First-principles data

crystal	space group	system	functional	result
tetragonal red lead	-	-	r²SCAN	wavenumber ν̃ of the most intense IR line 351 cm⁻¹; I_IR of the strongest band 1352 km/mol; total intensity of the IR-active modes 5468 km/mol; ω_LO,max 554 cm⁻¹
InAlS₃	Cmc2₁	electrons	HSE06 + SOC	600 K Seebeck coefficient when doped to 1e+18 carriers per cubic centimeter -579 μV K⁻¹; 600 K Seebeck coefficient when doped to 1e+19 carriers per cubic centimeter -382 μV K⁻¹; 600 K Seebeck coefficient when doped to 1e+20 carriers per cubic centimeter -198 μV K⁻¹; 600 K Seebeck coefficient when doped to 1e+21 carriers per cubic centimeter -77 μV K⁻¹